Calculated properties

Co_Mo point defect in suspended monolayer 2H-MoS<sub>2</sub>
functional: dielectric-dependent range-separated hybrid r²SCAN
favored charge state with the Fermi energy at the gap centre: 0.00 e
highest accessible stable charge state q: 1 e
lower limit of the stable charge-state range: -2 e